We ran PET-OMat-S (machine-learned potential) on Pt4VSi5 (#156) ((0001) in-plane biaxial strain of +0.8%) and found that its E_strain is 1.669 meV atom⁻¹ and its mean in-plane stress (negative in compression) is 2.011 GPa.
We ran PBEsol on Nb5Te4 (#87) (uniaxial strain ∥ [001]: +3%, transverse dimensions constant) (remark: doubtful) and found that its E_strain is 7.909 meV atom⁻¹.
We ran rev-vdW-DF2 on molybdic oxide (#63) ((100) in-plane biaxial strain of +1.6%) and found that its E_strain is 2.969 meV atom⁻¹ and its mean in-plane stress (negative in compression) is 2.713 GPa.
When Zn3Pd5 (#65) ((010) in-plane biaxial strain of +3%) is calculated with PET-MAD-S 1.6 (machine-learned potential), the E_strain is 12.72 meV atom⁻¹ and the mean in-plane stress (negative in compression) is 4.423 GPa.
We ran non-SCC DFTB (tight binding) on SiO2 (P1) (+2% uniaxial strain along [100]) and found that its E_strain is 2.201 meV atom⁻¹ and its uniaxial normal stress (compression negative) is 2.210 GPa.
When zinc-blende InSb (F-43m) (-0.8% biaxial strain in the (110) plane) is calculated with SG4, the E_strain is 1.058 meV atom⁻¹ and the mean in-plane stress (negative in compression) is -0.634 GPa.
We ran r2SCAN on GaIn3As2Sb2 (#25) (-1% strain applied along the [010] axis) and found that its E_strain is 0.735 meV atom⁻¹ and its uniaxial normal stress (compression negative) is -0.731 GPa.
We ran GFN1-xTB (tight binding) on silicon-III (+1.2% strain applied along the [001] axis) and found that its E_strain is 1.132 meV atom⁻¹ and its uniaxial normal stress (compression negative) is 1.498 GPa.
When AlGaCu2O4 (#164) ((0001) in-plane biaxial strain of +0.8%) is calculated with LDA, the E_strain is 1.289 meV atom⁻¹ and the mean in-plane stress (negative in compression) is 2.517 GPa.
When ilmenite cadmium metastannate (uniaxial strain ∥ [11-20]: +2%, transverse dimensions constant) is calculated with PBEsol, the E_strain is 4.105 meV atom⁻¹ and the uniaxial normal stress (compression negative) is 5.003 GPa.
When SnZnTi6 (#123) ((001) in-plane biaxial strain of -1.5%) is calculated with PET-MAD-S 1.6 (machine-learned potential), the E_strain is 1.427 meV atom⁻¹ and the mean in-plane stress (negative in compression) is -0.743 GPa.
We ran PET-MAD-S 1.6 (machine-learned potential) on Al3PtNi2 (#156) ((10-10) in-plane biaxial strain of +0.5%) and found that its E_strain is 0.551 meV atom⁻¹ and its mean in-plane stress (negative in compression) is 1.308 GPa.
We ran PET-OMat-S (machine-learned potential) on lanthanum zirconate (#227) ((111) in-plane biaxial strain of -1.2%) and found that its E_strain is 3.942 meV atom⁻¹ and its mean in-plane stress (negative in compression) is -3.701 GPa.
We ran PBEsol on RuAl2 (I4/mmm) (+1% uniaxial strain along [001]) and found that its E_strain is 0.888 meV atom⁻¹ and its uniaxial normal stress (compression negative) is 2.096 GPa.
We ran SevenNet-0 (machine-learned potential) on Mg2Hg3Te5 (I-4m2) (+1.6% biaxial strain in the (001) plane, other dimensions held) and found that its E_strain is 4.144 meV atom⁻¹ and its mean in-plane stress (negative in compression) is 1.108 GPa.
We ran MACE-MPA-0 (machine-learned potential) on Cu3AsSe4 (I-42m) (+5.4% shear strain between [100] and [001]) and found that its E_strain is 3.997 meV atom⁻¹ and its stress in shear is 1.050 GPa.
We ran rMS-RPBEl on Cd2Hg2STe3 (P3m1) (+1% biaxial strain in the (0001) plane, other dimensions held) and found that its E_strain is 1.384 meV atom⁻¹ and its mean in-plane stress (negative in compression) is 0.799 GPa.
We ran r²SCAN-L on Al5In2Sb6As (#160) ((0001) in-plane biaxial strain of -4.5%) and found that its E_strain is 45.58 meV atom⁻¹ and its mean in-plane stress (negative in compression) is -5.759 GPa.
When Sn3Ge2Si7 (#8) (+1.2% strain applied along the [001] axis) is calculated with GFN1-xTB (tight binding), the E_strain is 0.793 meV atom⁻¹ and the uniaxial normal stress (compression negative) is 0.645 GPa.
We ran GFN1-xTB (tight binding) on Ir8Ge (#139) ((110) in-plane biaxial strain of +1%) and found that its E_strain is 1.667 meV atom⁻¹ and its mean in-plane stress (negative in compression) is 1.795 GPa.
We ran HSE06 on fluorite-type In2Au (shear strain of +1.8% between the [001] and [110] directions) and found that its E_strain is 0.335 meV atom⁻¹ and its stress in shear is 0.249 GPa.
We ran PET-MAD-S 1.6 (machine-learned potential) on Ca3MgMo4O16 (C2) (+3% shear strain between [001] and [010]) and found that its E_strain is -0.945 meV atom⁻¹ and its stress in shear is -0.429 GPa.
When GaIn3N2Sb2 (Pm) (+1.2% uniaxial strain along [001]) is calculated with MACE-MPA-0 (machine-learned potential) (remark: doubtful: it relaxed to a cell whose proportions differ from the given one's by over 8%), the E_strain is 0.442 meV atom⁻¹ and the uniaxial normal stress (compression negative) is 0.481 GPa.
When Si4CSn3 (#25) (+2% (001) biaxial strain, out-of-plane dimension fixed) is calculated with PET-MAD-S 1.6 (machine-learned potential), the E_strain is 8.536 meV atom⁻¹ and the mean in-plane stress (negative in compression) is 2.976 GPa.